Calculated properties

W2Ta (space group Fmmm, #69) was studied in DFT (PBEsol), where its mean atomic volume equals 16.2 Å^3/atom. Ni2SeS (space group P-6m2) (3 + 3 superlattice) was studied in r2SCAN+rVV10 (remark: doubtful: it includes the strain energy of another functional's geometry), where its E_form equals -0.34 eV per atom. Within DFT-LDA, PbSn (space group P4/mmm, #123) (SL with (m, n) = (1, 1)) (remark: doubtful: the k-mesh, or the interpolation on it, may be too coarse) is found to have a mean density of states in a window of roughly ±0.4 eV centred on E_F of 0.502 states/eV per atom. GeZrO4 (space group Pc) was studied in DFT (PBEsol) (remark: doubtful), where its conduction-band effective mass equals 0.94 m_e.